DFT (LDA) run on Cd6S5Se (#156) finished: theoretical lowest direct band-gap energy E_dir = 0.584 eV
DFT-PBEsol run on Hf5Co4Ni (#123), +3% (001) biaxial strain (remark: doubtful) finished: energy difference ΔE with respect to the unstrained lattice = 22.15 meV/atom